Hf$_{6}$S$_{10}$TeSe, two-dimensional (2D) nanosheet
functional: DFT-PBE
ΔE$_{mix}$ vs. isostructural 2D Hf$_{3}$S$_{5}$Se and 2D Hf$_{3}$S$_{5}$Te: -0.255 meV per atom